Simulation summary

With LAK on r2SCAN geometries, we obtain for a Zn atom (with a share of the trapped electrons; neighbours O at 1.96, 2.07 and 2.13 Å; nearest metal Zn at 2.36 Å; 4.11 Å from the defect) at interstitial H (charge -1; as a hydroxyl; nearest metals Zn at 2.4 Å, Ga at 2.4 Å, Zn at 2.4 Å, Zn at 2.7 Å and Zn at 2.7 Å) in amorphous Ga-Zn oxide (Ga:Zn = 1:2) (remark: such values missed their lab check; a learned potential made the glass; metals trap two of the electrons, and in HSE06 such forms are almost never as stable as charge +1) a C_Q(⁶⁷Zn) of -25.4 MHz and an EFG tensor asymmetry of 0.10.
Calculations on a Zn atom (bonded to 4 O at 1.88 to 2.07 Å) in low-density a-InGaZnO4 (ρ = 5.53 g/cm³) (defect-free, quenched sample 4) with r2SCAN with semicore states (remark: such values missed their lab check; a learned potential made the glass) yield a C_Q(⁶⁷Zn) of 29.2 MHz.
With DFT (r2SCAN), we obtain for a Zn atom (neighbours O at 1.96, 1.97 and 1.99 Å; H at 1.70 Å; nearest metal Ga at 2.98 Å; 1.7 Å from the defect) at an O vacancy holding two H (charge +2; as one H on metal and a hydroxyl; the missing O was bonded to 1 In, 1 Ga and 2 Zn; nearest metals Zn at 1.7 Å, Ga at 2.0 Å, Zn at 2.1 Å, In at 3.0 Å and Ga at 3.4 Å) in amorphous In-Ga-Zn oxide (In:Ga:Zn = 3:1:2) (remark: such values missed their lab check; a learned potential made the glass; includes a lasting rearrangement of the glass) a C_Q(⁶⁷Zn) of -5.4 MHz and an EFG tensor asymmetry of 0.49.
With HSE06 on r2SCAN geometries, we obtain for a Zn atom (bonded to 4 O at 1.93 to 2.05 Å) in amorphous In-Ga-Zn oxide (In:Ga:Zn = 2:1:3) (defect-free, quenched sample 2) (remark: such values missed their lab check; a learned potential made the glass) a C_Q(⁶⁷Zn) of 9.7 MHz.
Calculations on a Zn atom (bonded to 4 O; 2.55 Å from the defect) at interstitial H (charge -1; as a hydroxyl; nearest metals Zn at 2.6 Å, Zn at 2.6 Å, Zn at 2.6 Å, Zn at 2.7 Å and Zn at 2.7 Å) in amorphous oxide of Ga and Zn in the atomic ratio 2:1 with HSE06 on r2SCAN geometries (remark: such values missed their lab check; a learned potential made the glass; metals trap two of the electrons, and in HSE06 such forms are almost never as stable as charge +1; includes a lasting rearrangement of the glass) yield a C_Q(⁶⁷Zn) of -22.3 MHz.
Calculations on a Zn atom (bonded to 4 O; to 5 O without the defect; 2.43 Å from the defect) at an O vacancy holding one H (charge +1; as H on metal; the missing O was bonded to 3 In and 1 Zn; nearest metals In at 2.1 Å, In at 2.3 Å, Zn at 2.4 Å, In at 2.7 Å and Zn at 3.1 Å) in amorphous 4:2:3 indium-gallium-zinc oxide with HSE06 on r2SCAN geometries (remark: such values missed their lab check; a learned potential made the glass) yield a C_Q(⁶⁷Zn) of 38.9 MHz.
Calculations on a Zn atom (bonded to 3 O; to 4 O without the defect; 2.68 Å from the defect) at interstitial H (charge -1; as a hydroxyl; nearest metals Ga at 2.5 Å, Ga at 2.6 Å, Zn at 2.7 Å, Zn at 2.7 Å and Zn at 3.0 Å) in amorphous 2:1:2 indium-gallium-zinc oxide with LAK on r2SCAN geometries (remark: such values missed their lab check; a learned potential made the glass; it may ionize in a larger cell; metals trap two of the electrons, and in HSE06 such forms are almost never as stable as charge +1; includes a lasting rearrangement of the glass) yield a C_Q(⁶⁷Zn) of -9.2 MHz.
With DFT (r2SCAN), we obtain for a Zn atom (bonded to 4 O at 1.88 to 2.09 Å) in amorphous 1:3:2 indium-gallium-zinc oxide (defect-free, quenched sample 2) (remark: such values missed their lab check; a learned potential made the glass; the sign means little, as η is near 1) a C_Q(⁶⁷Zn) of 23.7 MHz and an EFG tensor asymmetry of 0.93.
With DFT (r2SCAN), we obtain for a Zn atom (bonded to 4 O; 3.12 Å from the defect) at interstitial H (charge -1; as a hydroxyl; nearest metals Ga at 2.5 Å, Ga at 2.5 Å, Zn at 2.5 Å, Zn at 2.6 Å and Zn at 2.8 Å) in amorphous oxide of Ga and Zn in the atomic ratio 1:1 (remark: such values missed their lab check; a learned potential made the glass; metals trap two of the electrons, and in HSE06 such forms are almost never as stable as charge +1) a C_Q(⁶⁷Zn) of -13.2 MHz and an EFG tensor asymmetry of 0.23.
With HSE06 on r2SCAN geometries, we obtain for a Zn atom (bonded to 4 O at 1.89 to 2.12 Å) in amorphous oxide of In and Zn in the atomic ratio 2:1 (defect-free, quenched sample 2) (remark: such values missed their lab check; a learned potential made the glass) a C_Q(⁶⁷Zn) of -21.9 MHz.
Calculations on a Zn atom (bonded to 4 O at 1.90 to 2.39 Å) in amorphous 4:1:1 indium-gallium-zinc oxide (defect-free, quenched sample 1) with HSE06 on r2SCAN geometries (remark: such values missed their lab check; a learned potential made the glass) yield a C_Q(⁶⁷Zn) of 33.5 MHz.
Calculations on a Zn atom (bonded to 4 O; 3.79 Å from the defect) at an O vacancy holding one H (charge -1; as H on metal; the missing O was bonded to 3 In; nearest metals In at 1.9 Å, In at 2.2 Å, In at 2.4 Å, In at 2.5 Å and Ga at 3.6 Å) in amorphous 5:1:6 indium-gallium-zinc oxide with LAK on r2SCAN geometries (remark: such values missed their lab check; a learned potential made the glass; it may ionize in a larger cell; metals trap two of the electrons, and in HSE06 such forms are almost never as stable as charge +1; includes a lasting rearrangement of the glass) yield a C_Q(⁶⁷Zn) of -14.2 MHz.
Calculations on a Zn atom (bonded to 4 O at 1.84 to 2.05 Å) in amorphous 1:1:2 indium-gallium-zinc oxide (defect-free, quenched sample 4) with LAK on r2SCAN geometries (remark: such values missed their lab check; a learned potential made the glass) yield a C_Q(⁶⁷Zn) of -29.6 MHz.
Calculations on a Zn atom (bonded to 5 O; 3.47 Å from the defect) at an O vacancy holding two H (charge +2; as one H on metal and a hydroxyl; the missing O was bonded to 1 In, 2 Ga and 1 Zn; nearest metals Zn at 1.8 Å, In at 2.0 Å, Ga at 2.4 Å, Ga at 2.8 Å and Ga at 3.2 Å) in amorphous 1:2:1 indium-gallium-zinc oxide with LAK on r2SCAN geometries (remark: such values missed their lab check; a learned potential made the glass; includes a lasting rearrangement of the glass; the sign means little, as η is near 1) yield a C_Q(⁶⁷Zn) of -16.5 MHz.
With r2SCAN with semicore states, we obtain for a Zn atom (bonded to 4 O at 1.96 to 2.10 Å) (the higher in coupling of 2 such) in amorphous oxide of In and Zn in the atomic ratio 1:3 (defect-free, quenched sample 4) (remark: such values missed their lab check; a learned potential made the glass; the sign means little, as η is near 1) a C_Q(⁶⁷Zn) of 18.4 MHz.
Calculations on a Zn atom (bonded to 5 O at 2.00 to 2.24 Å) in amorphous 1:1:4 indium-gallium-zinc oxide (defect-free, quenched sample 1) with DFT (r2SCAN) (remark: such values missed their lab check; a learned potential made the glass) yield a C_Q(⁶⁷Zn) of 13.5 MHz and an EFG tensor asymmetry of 0.28.
With HSE06 on r2SCAN geometries, we obtain for a Zn atom (bonded to 4 O; to 5 O without the defect; 3.96 Å from the defect) at an O vacancy holding two H (charge 0; as two H on metals; the missing O was bonded to 1 In, 1 Ga and 2 Zn; nearest metals Ga at 1.8 Å, Zn at 1.8 Å, Zn at 2.5 Å, In at 2.9 Å and Zn at 3.5 Å) in amorphous 1:3:6 indium-gallium-zinc oxide (remark: such values missed their lab check; a learned potential made the glass; includes a lasting rearrangement of the glass) a C_Q(⁶⁷Zn) of 20.1 MHz.
Calculations on a Zn atom (bonded to 3 O and 1 H; to 4 O without the defect; 1.71 Å from the defect) at an O vacancy holding two H (charge 0; as two H on metals; the missing O was bonded to 2 Ga and 1 Zn; nearest metals Ga at 1.7 Å, Zn at 1.9 Å, Ga at 2.9 Å, Zn at 3.4 Å and Zn at 3.6 Å) in amorphous Ga-Zn oxide (Ga:Zn = 1:5) with LAK on r2SCAN geometries (remark: such values missed their lab check; a learned potential made the glass; includes a lasting rearrangement of the glass) yield a C_Q(⁶⁷Zn) of 12.2 MHz.
With DFT (r2SCAN), we obtain for a Zn atom (neighbours O at 1.89, 1.90, 1.95 and 1.98 Å; nearest metal Zn at 2.70 Å; 2.35 Å from the defect) at an O vacancy (charge +2; the missing O was bonded to 2 In and 1 Zn; nearest metals In at 2.2 Å, Zn at 2.4 Å, In at 2.4 Å, In at 3.1 Å and Zn at 3.2 Å) in amorphous 2:1:1 indium-gallium-zinc oxide (remark: such values missed their lab check; a learned potential made the glass) a C_Q(⁶⁷Zn) of -18.3 MHz and an EFG tensor asymmetry of 0.72.
With r2SCAN with semicore states, we obtain for a Zn atom (bonded to 4 O at 1.93 to 2.14 Å) in amorphous In-Ga-Zn oxide (In:Ga:Zn = 2:2:1) (defect-free, quenched sample 3) (remark: such values missed their lab check; a learned potential made the glass) a C_Q(⁶⁷Zn) of 22.1 MHz.
With DFT (r2SCAN), we obtain for a Zn atom (bonded to 4 O; 3.39 Å from the defect) at interstitial H (charge -1; as H on metal; nearest metals Zn at 1.5 Å, In at 2.2 Å, Zn at 2.5 Å, In at 2.6 Å and Zn at 2.8 Å) in amorphous In-Zn oxide (In:Zn = 1:2) (remark: such values missed their lab check; a learned potential made the glass; usually not the lowest form at this charge; includes a lasting rearrangement of the glass) a C_Q(⁶⁷Zn) of -16.4 MHz and an EFG tensor asymmetry of 0.41.
With LAK on r2SCAN geometries, we obtain for a Zn atom (bonded to 4 O; 3.42 Å from the defect) at interstitial H (charge -1; as H on metal; nearest metals Zn at 1.6 Å, In at 2.1 Å, Zn at 2.6 Å, Zn at 3.2 Å and Zn at 3.2 Å) in amorphous oxide of In and Zn in the atomic ratio 1:5 (remark: such values missed their lab check; a learned potential made the glass; usually not the lowest form at this charge) a C_Q(⁶⁷Zn) of 17.5 MHz.
With DFT (r2SCAN), we obtain for a Zn atom (bonded to 5 O at 2.01 to 2.18 Å) in amorphous In-Ga-Zn oxide (In:Ga:Zn = 3:2:1) (defect-free, quenched sample 2) (remark: such values missed their lab check; a learned potential made the glass) a C_Q(⁶⁷Zn) of 17.2 MHz and an EFG tensor asymmetry of 0.84.
With DFT (r2SCAN), we obtain for a Zn atom (bonded to 4 O at 1.93 to 2.00 Å) in amorphous 5:1:3 indium-gallium-zinc oxide (defect-free, quenched sample 1) (remark: such values missed their lab check; a learned potential made the glass) a C_Q(⁶⁷Zn) of -16.4 MHz and an EFG tensor asymmetry of 0.63.